ZrRhCuSi2 (space group I-4m2) by r2SCAN -> volume 15 Å³ per atom
trigonal IrCo intermetallic (space group #164) by PBEsol -> volume 12 Å³ per atom